Mo3Re in Fm-3m | r²SCAN | ħω_p (minimum over directions) 8.56 eV | maximum plasma frequency over all directions 8.56 eV | square root of the Fermi-surface average of v_F² 7.13 10⁵ m/s | resistivity–mean free path product 5.1 10⁻¹⁶ Ω m² | (ρλ)_min (best transport axis) 5.1 10⁻¹⁶ Ω m² | worst-axis ρλ product 5.1 10⁻¹⁶ Ω m²
CaGa4Zn in P-6m2, hexagonal | GGA-PBE | ħω_p (minimum over directions) 6.89 eV | maximum plasma frequency over all directions 7.23 eV | square root of the Fermi-surface average of v_F² 9.69 10⁵ m/s | resistivity–mean free path product 10.2 10⁻¹⁶ Ω m² | (ρλ)_min (best transport axis) 9.3 10⁻¹⁶ Ω m² | worst-axis ρλ product 10.6 10⁻¹⁶ Ω m²
AlCSc in Cmcm, orthorhombic | r²SCAN | ħω_p (minimum over directions) 2.08 eV | maximum plasma frequency over all directions 3.44 eV | square root of the Fermi-surface average of v_F² 5.64 10⁵ m/s | resistivity–mean free path product 42.3 10⁻¹⁶ Ω m² | (ρλ)_min (best transport axis) 26.9 10⁻¹⁶ Ω m² | worst-axis ρλ product 62.6 10⁻¹⁶ Ω m²
CrB-type strontium monogermanide in Cmcm, orthorhombic | r²SCAN | ħω_p (minimum over directions) 1.50 eV | maximum plasma frequency over all directions 3.38 eV | square root of the Fermi-surface average of v_F² 5.27 10⁵ m/s | resistivity–mean free path product 41.7 10⁻¹⁶ Ω m² | (ρλ)_min (best transport axis) 26.0 10⁻¹⁶ Ω m² | worst-axis ρλ product 94.3 10⁻¹⁶ Ω m²
NaO9Os3 in P-3m1, trigonal | GGA-PBEsol | ħω_p (minimum over directions) 5.58 eV | maximum plasma frequency over all directions 5.62 eV | square root of the Fermi-surface average of v_F² 6.11 10⁵ m/s | resistivity–mean free path product 9.9 10⁻¹⁶ Ω m² | (ρλ)_min (best transport axis) 9.9 10⁻¹⁶ Ω m² | worst-axis ρλ product 10.0 10⁻¹⁶ Ω m²
Cu3Ru5Ti6 in P4/mmm, tetragonal | GGA-PBE | ħω_p (minimum over directions) 2.44 eV | maximum plasma frequency over all directions 3.35 eV | square root of the Fermi-surface average of v_F² 3.00 10⁵ m/s | resistivity–mean free path product 18.1 10⁻¹⁶ Ω m² | (ρλ)_min (best transport axis) 15.5 10⁻¹⁶ Ω m² | worst-axis ρλ product 27.0 10⁻¹⁶ Ω m²
As4Bi2Cs3Rh6 in I4/mmm, tetragonal | r²SCAN | ħω_p (minimum over directions) 1.08 eV | maximum plasma frequency over all directions 3.65 eV | resistivity–mean free path product 30.2 10⁻¹⁶ Ω m² | worst-axis ρλ product 228.2 10⁻¹⁶ Ω m² | square root of the Fermi-surface average of v_F² 5.57 10⁵ m/s | intermediate-to-minimum plasma frequency ratio 3.4
KYNi3As3O in P4/nmm | GGA-PBEsol | ħω_p (minimum over directions) 0.39 eV | maximum plasma frequency over all directions 5.17 eV | square root of the Fermi-surface average of v_F² 4.73 10⁵ m/s | resistivity–mean free path product 13.5 10⁻¹⁶ Ω m² | (ρλ)_min (best transport axis) 9.0 10⁻¹⁶ Ω m² | transport spin polarisation Pt (negative for minority spin) 0.0 %